Calculated properties

Compound	Functional	Remark	Energy of reaction with all species adsorbed separately [eV]
elementary step CHCHCCH* + O* → CHCCHC* + OH* on Ru(10-15)	rev-vdW-DF2	not checked against measurements	0.20